Simulation summary

C2F3KO3 (P1) by r2SCAN -> atomic volume 14.5 Å³/atom
BaZn2P2 (Pnma) by HSE06 -> theoretical direct gap Eg^dir 1.00 eV, ρ_calc 5.13 g/cc, energy relative to competing phases -110 meV per atom
Al2Pt2Y (P4/nmm) by r2SCAN -> atomic volume 18.2 Å³/atom
Cd3Li4P4Zn (Pmn2_1) by r2SCAN -> theoretical VBM–CBM gap 1.02 eV
Au2CdLa2 (P4/mbm) by anisotropic Eliashberg theory in PBEsol -> superconducting transition temperature from anisotropic Eliashberg theory 0.8 K
CaLi2Na2P2 (R-3m), start: r²SCAN by G₀W₀@r²SCAN -> G0W0-corrected r2SCAN minimum direct band gap 2.61 eV, energy difference between the lowest direct and fundamental quasiparticle gaps (G₀W₀, r²SCAN starting point) 0.17 eV
CaAlNbO5 (C2/c) by r²SCAN+rVV10 -> ΔHf -3.25 eV atom⁻¹
As3Rb2 (Fmmm) by HSE06 -> theoretical VBM–CBM gap 0.94 eV
Cs3ZnH5 (I4/mcm) by r²SCAN+rVV10 -> magnetic moment 0.00 μB/atom
TeS (P3221) by r²SCAN+D4 -> magnetic moment 0.00 μB/atom
Ge2(OH)Br·H2O (Cm) by r²SCAN+rVV10 -> atomic volume 15.8 Å³/atom
epsilon-vanadyl phosphate (Cc) by r2SCAN -> theoretical direct gap Eg^dir 2.06 eV
Zr7Mo (Im-3m) by PBE -> ρ_calc 7.04 g/cc, energy relative to competing phases 140 meV per atom, atomization energy per atom 6.10 eV atom⁻¹, total density of states (TDOS) at EF 1.70 per eV per atom
Ag2Au2K3Se2 (P-3m1) by r2SCAN -> atomic volume 27.6 Å³/atom
As2CsHg3 (P-3m1) by r2SCAN -> magnetic moment 0.00 μB/atom
Ta3ReTc2 (P-3m1) by r2SCAN -> magnetic moment 0.00 μB/atom